Computed values

GeC (germanium carbide) in R-3m, No. 166 by PBEsol on HSE06 bands + SOC (remark: doubtful) => electron mobility at 300 K (along c) 601.5 cm²/(V s), electron mobility at 300 K (normal to the strained plane) 601.5 cm²/(V s), hole mobility at 300 K (mean over directions) 547.3 cm²/(V s), hole mobility at 300 K (in the basal plane) 767.0 cm²/(V s), hole mobility at 300 K (along c) 107.7 cm²/(V s), hole mobility at 300 K (in the strained plane, on average) 767.0 cm²/(V s)
GaBP2 in P-4m2 by PBEsol on HSE06 bands + SOC => electron mobility at 300 K (along c) 1765 cm²/(V s), electron mobility at 300 K (normal to the strained plane) 1765 cm²/(V s), hole mobility at 300 K (mean over directions) 634.8 cm²/(V s), hole mobility at 300 K (in the basal plane) 589.2 cm²/(V s), hole mobility at 300 K (in the strained plane, on average) 589.2 cm²/(V s)
B2AsSb in P-4m2 by PBEsol on HSE06 bands + SOC => electron mobility at 300 K (along c) 478.8 cm²/(V s)